Calculated properties

When AlScGe₂ (P4/mmm) is calculated with r2SCAN meta-GGA, the mean Sc Bader volume is 11.2 Å3, the mean Al Bader volume is 14.1 Å3 and the mean Ge Bader volume is 22.4 Å3.
We ran r2SCAN meta-GGA on Ni₉Mg₂Sr (R3̄m) and found that its mean Sr Bader volume is 15.3 Å3, its mean Mg Bader volume is 5.9 Å3 and its mean Ni Bader volume is 14.9 Å3.
We ran r2SCAN meta-GGA on AlInZn (Pm) and found that its mean Zn Bader volume is 20.0 Å3, its mean In Bader volume is 26.5 Å3 and its mean Al Bader volume is 14.1 Å3.
When NpAcLiO₅ (C2/c) is calculated with r2SCAN+U, the mean Li Bader volume is 3.2 Å3, the mean Ac Bader volume is 23.1 Å3, the mean Np Bader volume is 13.9 Å3 and the mean O Bader volume is 16.3 Å3.
We ran r2SCAN meta-GGA on Sc3CrAl3Ge2 (P-62m) and found that its mean Sc Bader volume is 11.8 Å3, its mean Cr Bader volume is 21.9 Å3, its mean Al Bader volume is 14.1 Å3 and its mean Ge Bader volume is 29.5 Å3.
When AlCu₂Y (P6₃/mmc) is calculated with r2SCAN meta-GGA, the mean Y Bader volume is 15.4 Å3, the mean Cu Bader volume is 20.4 Å3 and the mean Al Bader volume is 12.9 Å3.
We ran r2SCAN meta-GGA on RhNi₃Se₆ (R3) and found that its mean Ni Bader volume is 10.9 Å3, its mean Rh Bader volume is 15.5 Å3 and its mean Se Bader volume is 21.8 Å3.
When FeGe2O4 (P4122) is calculated with r2SCAN+U, the mean Fe Bader volume is 10.7 Å3, the mean Ge Bader volume is 11.4 Å3 and the mean O Bader volume is 12.4 Å3.